Calculated properties

Task: estimate the GGA-PBEsol result for Al2ZnY3 [P-3m1].
Answer: formation enthalpy -0.42 eV atom⁻¹

Q: What does PET-OMat-S (machine-learned potential) give for P replacing Te (site 2 of 2) in Mo2WSe2Te4 [P-6m2] (1 of 16 replaced) (remark: doubtful: it includes the strain energy of another functional's geometry)?
A: The substitution energy is 0.28 eV.

Q: What does r2SCAN+rVV10 give for Cr substituting for Ti in β-Ti3Au [Pm-3n] (1 in 24)?
A: The electron spin polarization in an energy window around EF is -1.03 % and the largest single-site spin moment (m_max) is 2.930 μ_B.

Task: estimate the GGA-PBEsol result for a MoTaN2(11-20) slab [P-6m2] (4.3 Å slab).
Answer: D(E) averaged from about 0.2 eV below to about 0.2 eV above EF 0.615 states/eV per atom

Task: estimate the r²SCAN result for NiSrAs2 [Cmcm].
Answer: formation enthalpy -0.82 eV atom⁻¹

Task: estimate the r2SCAN+SOC result for B replacing N (next to 6 Nb) in Nb3ZrN4 [P-6m2] (1 of 16 replaced).
Answer: D(E) averaged from about 0.4 eV below to about 0.4 eV above EF 0.322 states/eV per atom

Task: estimate the r2SCAN+D3(BJ) result for VMo2Se6 [Cm].
Answer: D(E) averaged from about 0.4 eV below to about 0.4 eV above EF 0.384 states/eV per atom

Task: estimate the PET-MAD-S 1.6 (machine-learned potential) result for the (110) surface of Mg3Au2In [Pmc21] (4.0 Å film).
Answer: surface energy γ 0.84 J/m^2

Task: estimate the WC result for neutral antisite Mg on the Cd sublattice (site 2 of 2) in Zn2Cd3Mg3O8 [Amm2] (pure-element reservoirs, 32-atom supercell) (remark: doubtful: it includes the strain energy of another functional's geometry).
Answer: E_form -3.26 eV

Q: What does GGA-PBEsol give for NbTa5Hf2C6 [R3m] (two solute atoms far from each other)?
A: The D(E) averaged from about 0.4 eV below to about 0.4 eV above EF is 0.421 states/eV per atom and the pairwise interaction energy ΔE_int (positive = repulsive) is -0.022 eV.

Q: What does HSE give for the (110) surface of VPd2Cu [P4/mmm] (7.7 Å film)?
A: The calculated electronic band gap is 0.00 eV.

Task: estimate the TASK result for a neutral Sb vacancy in Al5PSb4 [I-4] (40-atom cell) (remark: doubtful: a missing or small moment may come from starting with too little spin, or none).
Answer: calculated energy gap between occupied and unoccupied states 0.000 eV

Q: What does HSE give for Mn replacing Nb in Al3Ru6NbTi2 [P-3m1] (1 of 4 replaced)?
A: The D(E) averaged from about 0.4 eV below to about 0.4 eV above EF is 0.507 states/eV per atom, the electron spin polarization in an energy window around EF is 1.20 % and the largest single-site spin moment (m_max) is 3.788 μ_B.

Q: What does HISS give for neutral antisite Ca on the Sn sublattice (13-fold site) in Sn2Au3Ca2 [C2/m] (42-atom supercell)?
A: The D(E) averaged from about 0.4 eV below to about 0.4 eV above EF is 0.228 states/eV per atom.

Q: What does SevenNet-0 (machine-learned potential) give for wolfram (W) [Im-3m]?
A: The bulk elastic modulus is 300 GPa.
When W (Im-3m) is measured, the bulk modulus is 323 GPa (bcc).

Task: estimate the r²SCAN result for a Cd2GeSe4(101) slab [I-42m] (5.2 Å slab).
Answer: surface energy γ 0.26 J/m^2